Calculated properties

a-In-Zn-O (cation ratio In:Zn = 1:2), Zn atom (bonded to 4 O; 3.88 Å from the defect) at interstitial H (charge -1; as H on metal; nearest metals In at 1.8 Å, Zn at 1.9 Å, Zn at 2.1 Å, In at 2.9 Å and In at 2.9 Å) | LAK on r2SCAN geometries (remark: such values missed their lab check; a learned potential made the glass; usually not the lowest form at this charge) | ⁶⁷Zn C_Q 22.4 MHz
bare Mo(110), Zr atom (bonded to 4 N) of intact adsorbed Zr(NEtMe)4, coverage 0.65 per nm² | RPBE ΔSCF on r2SCAN+rVV10 geometries (remark: its lab check passed, but had no case like this; its calibration, in a metal, may not carry over; less sure for a transition metal in a compound) | Zr 3d5/2 binding energy (referenced to the Fermi level, calibrated to one measured line) 179.93 eV
a-Ga-Zn-O (cation ratio Ga:Zn = 1:2), Ga atom (bonded to 4 O; 3.42 Å from the defect) at an O vacancy holding one H (charge +1; as H on metal; the missing O was bonded to 4 Zn; nearest metals Zn at 1.7 Å, Zn at 1.9 Å, Zn at 2.1 Å, Zn at 2.4 Å and Zn at 3.4 Å) | HSE06 on r2SCAN geometries (remark: such values missed their lab check; a learned potential made the glass; the sign means little, as η is near 1) | ⁷¹Ga QCC (C_Q) 12.2 MHz
F diffusion along the coherent interface of Ir(111) with Ru(0001), 1:1 surface unit cells, twist angle 0°, in-plane strain in Ru of 0.5% and 0.5% | RPBE (remark: the same calculation in r2SCAN missed its lab check; an idealized interface) | activation enthalpy of diffusion in the [-101] direction, including any defect formation enthalpy 2.85 eV | activation enthalpy of diffusion in the [1-21] direction, including any defect formation enthalpy 2.85 eV | minimum activation energy over directions, referenced to bulk diffusion 0.05 eV | effective boundary activation energy with segregation, Q_gb + E_seg, minus the bulk activation energy (lowest-Q direction) -0.26 eV
HfZrO₄ (hafnium zirconium oxide) in Pc, yttrium at the zirconium position next to yttrium at the hafnium position, polar orthorhombic phase, Hf and Zr in alternate (001) planes, charge -1, spin 1/2, about C1 symmetry, nucleus: Hf with 7 O at 2.05 to 2.21 Å, 2.16 Å from the atom with the most spin | DD-PBE0 on HSE06 geometries (remark: this charge is never the stable one) | ∫(ρ↑ − ρ↓) dV over the atom's Voronoi cell -0.017 electrons
amorphous SiO₂ surface with OSiMe3 and OH coverages of 2.1 and 2.1 nm⁻², respectively, etch step (*O)3Si(OH) + HF(g) + NH3(g) → (*O)2SiF(OH) + *OH + NH3(g) (HF breaking the Si-O back bond, with NH3 as the proton's relay), reacting Si initially has O nearest neighbors at 1.60, 1.61, 1.62 and 1.65 Å and loses its bond to the one at 1.61 Å, 1.45 nm² cell | HSE06-D3(BJ)//r2SCAN+rVV10 (remark: not checked against measurements; a better way to the gas may need less; one patch of a glass that a learned potential made; one site of one small amorphous model) | desorption energy E_des of the volatile product 0.59 eV
the reaction C2* → 2 C* on Al/Co-terminated CoAl(110) precovered with 6.6 AlCl per nm², 0.91 nm² cell | rev-vdW-DF2 (remark: this method missed its lab check on clean surfaces' barriers) | activation barrier relative to the adsorbed reactant 2.22 eV | activation energy of the reverse reaction from the separately adsorbed products 2.33 eV | transition-state energy relative to that on the clean surface, both referenced to the gas phase 1.22 eV
4H-SiC, cadmium at the silicon position, 4H phase, h site of the Si sublattice, +1 charge state, spin moment 3 μ_B | r2SCAN + T-matrix (remark: not checked against measurements; the defect's scattering is probably a little low; a charged defect's resonance can depend on the cell's size; leaves out scattering by the defect's spin or reorientation) | frequency of the lowest phonon-scattering resonance, sharp or broad, determined from scattering phase shifts 3.8 THz